Within DFT-r2SCAN, a neutral C interstitial in FeNi14Si [P4/mmm] (32-atom cell) is found to have a maximum atomic displacement in the host lattice of 0.100 Å.
Within HSEsol, TiNbMo2 [No. 123] is found to have a DOS near E_F (about ±0.4 eV) of 0.968 states/eV per atom.